Crystal	Case	Method	Remark	Effective polar phonon frequency [cm^-1]
Sc/P co-doped tetragonal HfO2 (P42/nmc) with 3.12% Sc and 3.12% P on the cation sites	σ = 0, single SQS configuration, Hf30ScPO64	r2SCAN+rVV10	the cell is held, and may deform if free	199